4H-silicon carbide, La incorporated on the C sublattice (La_C), 4H, h-site C, charge +2, 1 unpaired electron, La off-site, no free-carrier scattering, 1×10²⁰ cm⁻³, direction-averaged by r2SCAN + T-matrix and Boltzmann transport (remark: this method missed its lab check on dopants that give free carriers; the defect's scattering is probably a little low; leaves out scattering by the defect's spin or reorientation) -> drop in κ_lat at T = 300 K 73 %, extra thermal resistivity at T = 300 K 6.4 m K/kW